compound	symmetry	system	theory	remark	result
FeCoPtNi5	P4/mmm	-	N12	-	D(E) averaged from about 0.4 eV below to about 0.4 eV above EF 1.214 states/eV per atom; spin polarisation in the vicinity of the Fermi level -52.55 %; maximum local spin moment 2.714 μB
thallium(I) phosphate (Tl3PO4)	P63	Sn_P, 1 in 4	SevenNet-l3i5 (machine-learned potential)	-	substitutional energy 5.08 eV
(001) SrZnCl4 surface	I41/a	10.7 Å film	SG4	doubtful: it includes the strain energy of another functional's geometry	surface energy 0.17 J/m2
Mg3Nb6O11	P-3m1	-	PBE0	-	calculated largest spacing between adjacent energy levels near the Fermi level 1.962 eV; calculated HOMO-LUMO gap 1.962 eV
Sc3Ga	-	film with its surfaces parallel to the (10-10) planes, about 11 Å thick, with Ti for the outermost Sc	HSE12s	-	calculated VBM–CBM gap 0.00 eV
Zr6GaBi	Pm-3	Hf_Zr, 1 in 24	HSE	-	substitutional energy 0.22 eV
ScTi2Co3	P4/mmm	(110) surface, 8.4 Å film	SevenNet-0 (machine-learned potential)	-	surface energy 1.38 J/m2
(10-10) ScAg2InO4 surface	P-3m1	14.0 Å film	HSE12s	-	calculated VBM–CBM gap 2.14 eV
(100) Pt2ZnGa2 surface	P4/mbm	10.4 Å film	PET-OMat-S (machine-learned potential)	-	surface energy 1.24 J/m2
Ni8Cu	I4/mmm	-	r²SCAN	-	heat of formation 0.03 eV per atom
Sb2AsS2	C2/m	Fe_Sb (3-fold site), 1 in 12	r2SCAN+D3(BJ)	-	substitutional energy 1.59 eV
Zn2Ga2Al3	C2/m	-	r2SCAN-L	doubtful: it includes the strain energy of another functional's geometry	heat of formation 0.08 eV per atom